Calculated properties

Ti$_\text{i}$ in germanium-I (at the measured lattice, charge +2, spin 1, about C3v symmetry, nucleus: Ge with 4 Ge at 2.44 to 2.45 Å, 6.18 Å from the atom with the most spin, mean of 3 alike) was studied in DD-PBE0 on HSE06 geometries, where its spin-up minus spin-down electron count in the atom's Voronoi cell equals 0.002 electrons.
The F$_\text{O}$-Zr$_\text{Hf}$ complex in ferroelectric orthorhombic hafnium dioxide (charge 0, spin 1/2, on the O site with 3 Hf at a mean 2.10 Å, about C1 symmetry, nucleus: Hf with 7 O at 2.05 to 2.23 Å, 3.38 Å from the atom with the most spin) was studied in HSE06 (remark: the electron may be partly the host's own), where its spin-up minus spin-down electron count in the atom's Voronoi cell equals 0.018 electrons, its s-orbital spin population in the atom's PAW sphere equals 0.001 electrons and its d contribution to the site's PAW-sphere spin magnetisation equals 0.017 electrons.